At the harmonic transition-state theory on RPBE//rev-vdW-DF2 level, the reaction AlH3I* → AlH2I* + H* on Al-terminated γ-TiAl(110) (remark: a bond is so stretched that an adsorbate may be little more than its pieces) shows a base-10 logarithm of the forward reaction rate constant in s⁻¹ at 200 °C of 11.5, a base-10 logarithm of the forward reaction rate constant in s⁻¹ at 300 °C of 11.8, a base-10 logarithm of the forward reaction rate constant in s⁻¹ at 400 °C of 12.0 and a lg(k_rev/s⁻¹) at 300 °C, site-normalised, unit coverages of 10.0.
According to harmonic transition-state theory on r²SCAN+rVV10//rev-vdW-DF2, the carbon-depositing step CCN* → CN* + C* on mixed nickel/silicon-terminated NiSi(111) (remark: the same calculation in rev-vdW-DF2 missed its lab check on barriers) has a base-10 logarithm of the forward reaction rate constant in s⁻¹ at 200 °C of -10.4, a base-10 logarithm of the forward reaction rate constant in s⁻¹ at 300 °C of -6.1 and a base-10 logarithm of the forward reaction rate constant in s⁻¹ at 400 °C of -3.1.
At the harmonic transition-state theory on optB88-vdW//rev-vdW-DF2 level, the surface reaction CpAl(CH3CH(CH2)CH3)2(ads) → Al(CH3CH(CH2)CH3)2(ads) + Cp(ads) on Al/Rh-terminated RhAl(110) (remark: the same calculation in rev-vdW-DF2 missed its lab check on barriers; no saddle was found on the path) shows a base-10 logarithm of the forward reaction rate constant in s⁻¹ at 200 °C of 12.9, a base-10 logarithm of the forward reaction rate constant in s⁻¹ at 300 °C of 13.0, a base-10 logarithm of the forward reaction rate constant in s⁻¹ at 400 °C of 13.0, a lg(k_rev/s⁻¹) at 300 °C, site-normalised, unit coverages of 8.7 and a common logarithm of the reaction probability per molecule striking the surface from the gas at 300 °C of 0.0.
At the harmonic transition-state theory on r²SCAN+rVV10//rev-vdW-DF2 level, the reaction Al(N(CH3)2)(CH3)* → Al(CH3)* + N(CH3)2* on Mo(111) (remark: the same calculation in rev-vdW-DF2 missed its lab check on barriers) shows a base-10 logarithm of the forward reaction rate constant in s⁻¹ at 200 °C of 8.0, a base-10 logarithm of the forward reaction rate constant in s⁻¹ at 300 °C of 9.0, a base-10 logarithm of the forward reaction rate constant in s⁻¹ at 400 °C of 9.7 and a lg(k_rev/s⁻¹) at 300 °C, site-normalised, unit coverages of 8.1.
At the harmonic transition-state theory on rev-vdW-DF2 level, the elementary step *CH₃C(C)C(C)CH₃ → 2 *CH₃CC on the Ru/Si-terminated (110) facet of CsCl-structured RuSi (remark: this method missed its lab check on barriers) shows a base-10 logarithm of the forward reaction rate constant in s⁻¹ at 200 °C of -4.9, a base-10 logarithm of the forward reaction rate constant in s⁻¹ at 300 °C of -1.5, a base-10 logarithm of the forward reaction rate constant in s⁻¹ at 400 °C of 0.9 and a lg(k_rev/s⁻¹) at 300 °C, site-normalised, unit coverages of 4.3.
According to harmonic transition-state theory on optB88-vdW//rev-vdW-DF2, the reaction COH* → OH* + C* on Ir(211) (remark: the same calculation in rev-vdW-DF2 missed its lab check on barriers) has a base-10 logarithm of the forward reaction rate constant in s⁻¹ at 200 °C of -1.4, a base-10 logarithm of the forward reaction rate constant in s⁻¹ at 300 °C of 1.1, a base-10 logarithm of the forward reaction rate constant in s⁻¹ at 400 °C of 2.8 and a lg(k_rev/s⁻¹) at 300 °C, site-normalised, unit coverages of 0.5.
According to harmonic transition-state theory on RPBE//rev-vdW-DF2, the reaction Cu(iPr-amd)* → Cu(CH3CH(CH3)NC(CH3)NC(CH3)CH3)* + H* on Cu(111) (iPr-amd: N,N'-diisopropylacetamidinate) has a base-10 logarithm of the forward reaction rate constant in s⁻¹ at 200 °C of 7.5, a base-10 logarithm of the forward reaction rate constant in s⁻¹ at 300 °C of 8.6, a base-10 logarithm of the forward reaction rate constant in s⁻¹ at 400 °C of 9.3, a lg(k_rev/s⁻¹) at 300 °C, site-normalised, unit coverages of 1.5 and a common logarithm of the reaction probability per molecule striking the surface from the gas at 300 °C of -1.2.
At the harmonic transition-state theory on r²SCAN+rVV10//rev-vdW-DF2 level, CH₂CH* dissociation into CH₂* and CH* on W(110) (remark: the same calculation in rev-vdW-DF2 missed its lab check on barriers) shows a base-10 logarithm of the forward reaction rate constant in s⁻¹ at 200 °C of 4.6, a base-10 logarithm of the forward reaction rate constant in s⁻¹ at 300 °C of 6.1, a base-10 logarithm of the forward reaction rate constant in s⁻¹ at 400 °C of 7.2 and a lg(k_rev/s⁻¹) at 300 °C, site-normalised, unit coverages of -1.9.